First-principles data

Within GGA-PBEsol, TaAlN in P4/nmm is found to have a cell volume per atom of 13.0 Å³ per atom.

tetragonal Zr<sub>6</sub>RuRh in I4/mmm was studied in HSE, where its second-order elastic constant C<sub>33</sub> equals 174.9 GPa, its second-order elastic constant C<sub>44</sub> equals 69.31 GPa, its ν<sub>H</sub> equals 0.299, its polycrystalline P-wave velocity equals 5.135 km s⁻¹, its polycrystalline transverse sound velocity equals 2.749 km s⁻¹ and its elastic Debye temperature θ<sub>D</sub> equals 336.4 K.